[GGA-PBEsol] yttrium zirconium nitride Y2Zr2N3 [P-1], neutral Zr on the Y site, 35-atom supercell, elemental reference states: energy of formation = -0.11 eV
[r²SCAN] Nb-W compound NbW3 [P4_2/mmc], neutral W on the Nb site, in the niobium-rich limit, using a cell of 32 atoms: energy of formation = 0.02 eV
[GGA-PBEsol] Pd-Ni-In-Bi compound PdNiIn2Bi [P3m1], neutral vacancy on the Bi sublattice, 30-atom supercell, elemental reference states: energy of formation = 0.75 eV
[r²SCAN] La-Pt-Au compound La4Pt3Au [Pmm2], neutral Au on the Pt site (site 3 of 3), 32-atom supercell, elemental reference states: energy of formation = 0.65 eV
[r²SCAN] Ta-Rh compound Ta4Rh3 [P6/mmm], neutral vacancy on the Rh sublattice, in the rhodium-rich limit, using a cell of 28 atoms: energy of formation = 3.30 eV
[MACE-MPA-0 (machine-learned potential)] indium gallium aluminum antimonide InGa4AlSb6 [Pm], neutral vacancy on the Ga sublattice (site 2 of 4), 24-atom supercell, elemental reference states: energy of formation = 1.45 eV
[optB88-vdW] In4Se3S [P-3m1], neutral Se vacancy (site 1 of 3), 48-atom cell, from the pure elements (remark: doubtful: it includes the strain energy of another functional's geometry): energy of formation = 1.93 eV
[PET-OMat-S (machine-learned potential)] manganese iron nitride MnFe3N4 [I-42m], neutral Fe on the Mn site, 32-atom supercell, elemental reference states: energy of formation = 0.44 eV
[HSE] strontium indium germanide Sr5InGe2 [Fmmm], neutral vacancy on the Sr sublattice (14-fold site), 32-atom supercell, elemental reference states (remark: doubtful: it includes the strain energy of another functional's geometry): energy of formation = 1.66 eV
[BEEF-vdW] Au-Ag-In compound Au2AgIn2 [Pmmn], neutral vacancy on the Au sublattice (next to 2 Ag and 6 In), 30-atom supercell, elemental reference states (remark: doubtful: it includes the strain energy of another functional's geometry): energy of formation = 0.25 eV
[r²SCAN] yttrium scandium indium nitride Y2Sc3InN6 [Pm], neutral vacancy on the Y sublattice (site 1 of 2), 24-atom supercell, elemental reference states: energy of formation = 9.63 eV
[PET-OMat-S (machine-learned potential)] HfZrCTe [P6_3mc], neutral C interstitial, 32-atom supercell, elemental reference states: energy of formation = 1.72 eV
[GGA-PBEsol] scandium cobalt phosphide ScCoP [Pnma], neutral vacancy on the Co sublattice, 24-atom supercell, elemental reference states: energy of formation = 1.56 eV
[GGA-PBEsol] Nb-Ru-Ir compound Nb3Ru7Ir2 [P-4m2], neutral vacancy on the Ru sublattice (site 1 of 4), 48-atom supercell, elemental reference states: energy of formation = 2.59 eV
[vdW-DF] Zr5TiZn4 [P4/mmm], neutral Ti vacancy, 40-atom cell, from the pure elements (remark: doubtful: it includes the strain energy of another functional's geometry): energy of formation = 1.42 eV
[MACE-MPA-0 (machine-learned potential)] barium gallium germanide BaGa2Ge2 [Cmcm], neutral vacancy on the Ga sublattice, 30-atom supercell, elemental reference states: energy of formation = 1.10 eV
[PET-OMAD-S (machine-learned potential)] GaBAs2 [Fmm2], neutral As on the Ga site (site 2 of 2), 32-atom supercell, elemental reference states: energy of formation = 1.81 eV
[GGA-PBEsol] Hf2GeSb [P6_3/mmc], neutral vacancy on the Ge sublattice, 32-atom supercell, elemental reference states: energy of formation = 3.38 eV
[r²SCAN] Pd15AuIn4 [P4/mmm], neutral In vacancy (site 1 of 2), 40-atom cell, from the pure elements: energy of formation = 3.43 eV
[LDA] AuAsTe [P-1], neutral H at an interstitial site, 30-atom supercell, elemental reference states (remark: doubtful: it includes the strain energy of another functional's geometry): energy of formation = 0.22 eV
[r²SCAN+SOC] Hf-Zr-In compound Hf3Zr3In [P6_3/m], neutral vacancy on the Hf sublattice, 28-atom supercell, elemental reference states (remark: doubtful: it includes the strain energy of another functional's geometry): energy of formation = 2.26 eV
[r²SCAN] Ca6AuAg [I4/mmm], neutral Ar interstitial, 32-atom cell, from the pure elements: energy of formation = 2.42 eV
[optB88-vdW] TiV2 [Fd-3m], neutral Ti vacancy, 24-atom cell, Ti-rich (remark: doubtful: it includes the strain energy of another functional's geometry): energy of formation = 3.10 eV
[r²SCAN+SOC] Ta-W compound Ta7W5 [Cmmm], neutral Ta on the W site (next to 8 Ta), in the tungsten-rich limit, using a cell of 24 atoms (remark: doubtful: it includes the strain energy of another functional's geometry): energy of formation = 0.44 eV
[PET-MAD-S 1.6 (machine-learned potential)] Ag-Ga compound Ag8Ga [I4/mmm], neutral Ga on the Ag site (next to 10 Ag and 2 Ga), in the gallium-rich limit, using a cell of 27 atoms: energy of formation = 0.14 eV
[GGA-PBEsol] PbSnSSe [P2/m], neutral Pb interstitial, 32-atom supercell, elemental reference states: energy of formation = 2.67 eV
[r²SCAN+SOC] Nb4Ru [P-1], neutral Nb vacancy (next to 12 Nb and 2 Ru), 35-atom cell, Ru-rich (remark: doubtful: it includes the strain energy of another functional's geometry): energy of formation = 3.15 eV
[HSE] ZrTaC2 [R-3m], neutral C vacancy (next to 6 Ta), 32-atom cell, from the pure elements (remark: doubtful: it includes the strain energy of another functional's geometry): energy of formation = 0.79 eV
[LDA] In3GaS3Se3 [R3], neutral S vacancy, 40-atom cell, from the pure elements (remark: doubtful: it includes the strain energy of another functional's geometry): energy of formation = 2.17 eV
[GGA-PBEsol] barium zirconium molybdenum oxide Ba2ZrMoO6 [I4/mmm], neutral vacancy on the O sublattice, 30-atom supercell, elemental reference states (remark: doubtful): energy of formation = 5.97 eV
[SCAN] Mg-Ir-Pd compound Mg6IrPd2 [P-3m1], neutral vacancy on the Pd sublattice, 36-atom supercell, elemental reference states (remark: doubtful: it includes the strain energy of another functional's geometry): energy of formation = 2.30 eV
[HSE] Sr3Zn3Al [P-1], neutral Zn vacancy (next to 2 Zn), 28-atom cell, from the pure elements (remark: doubtful: it includes the strain energy of another functional's geometry): energy of formation = 0.62 eV